Task: estimate the r2SCAN result for an In atom (bonded to 6 O; 3.84 Å from the defect) at an O vacancy holding one H (charge +1; as H on metal; the missing O was bonded to 1 In and 3 Ga; nearest metals Ga at 2.0 Å, Ga at 2.3 Å, Ga at 2.4 Å, In at 2.5 Å and Ga at 3.7 Å) in amorphous InGaZnO<sub>4</sub> (remark: not checked against measurements; a learned potential made the glass; without the cell's charged background, about 0.2 eV higher per unit of positive charge; with the core hole its sign may differ).
Answer: initial-state contribution to the In 1s binding energy shift from the average over In atoms in the defect-free film 0.57 eV and initial-state ΔBE(In 1s) vs. the same atom without the defect 0.18 eV